Computed values

hawleyite (CdS), under uniaxial strain of +1% in the [110] direction; mTASK; effective mass of electrons: 0.22 m_e; vs experiment: unstrained CdS (P63mc): electron mass 0.2 m_e (300 K)
cubic double perovskite WZnSr₂O₆; GGA-PBEsol; effective mass of electrons: 1.59 m_e